First-principles data

Calculations on Cu3TaO4 (C2/c) with r2SCAN yield a magnetization M of 0.00 μ_B/atom.

With r2SCAN+rVV10, we obtain for tetragonal copper manganese arsenide (P4/nmm) a magnetization M of 0.00 μ_B/atom.

With r2SCAN, we obtain for Ba3Sc2V2As2O5 (I4/mmm) a magnetization M of 0.00 μ_B/atom.

Calculations on Sn5Si (R-3m) with r2SCAN yield a magnetization M of 0.00 μ_B/atom.

With r2SCAN+rVV10, we obtain for ZnHfRuO6 (P321) a magnetization M of 0.22 μ_B/atom.

Calculations on Zr2NbAl (P42/mmc) with r2SCAN (remark: the magnetic order is undecided) yield a magnetization M of 0.12 μ_B/atom.

Calculations on Co2FeRuS5 (I-4) with r2SCAN+rVV10 yield a magnetization M of 0.03 μ_B/atom.

Calculations on arsenic pentoxide (As2O5) (C2/c) with r2SCAN+U yield a magnetization M of 0.00 μ_B/atom.

Calculations on ScGa5As (Cmcm) with r2SCAN yield a magnetization M of 0.00 μ_B/atom.

With r2SCAN+U, we obtain for manganese dioxide (MnO2) (P-31m) a magnetization M of 0.00 μ_B/atom.

Calculations on Sr2HfS4 (I-42d) with r2SCAN+rVV10 yield a magnetization M of 0.00 μ_B/atom.

With r2SCAN, we obtain for TeO3 (Im-3) a magnetization M of 0.00 μ_B/atom.

With r2SCAN+U, we obtain for Ba2MnO4 (I4/mmm) a magnetization M of 0.00 μ_B/atom.

Calculations on HfTe4 (Ibam) with rev-vdW-DF2 yield a magnetization M of 0.00 μ_B/atom.

Calculations on BaFe2(PO4)2 (P1) with r2SCAN+U yield a magnetization M of 0.00 μ_B/atom.

Calculations on platinum silicide (PtSi) (P213) with r2SCAN yield a magnetization M of 0.00 μ_B/atom.